[r²SCAN] TaNbMoAl9 in Fmm2, No. 42, germanium substituting for aluminum (Ge_Al) (next to 8 Al, 2 Nb and 2 Ta), substitution level 1/27: ΔE_sub = 1.05 eV
[r2SCAN+SOC] Cu3Au-type TiPt3, molybdenum substituting for platinum (Mo_Pt), substitution level 1/24 (remark: doubtful): ΔE_sub = 0.81 eV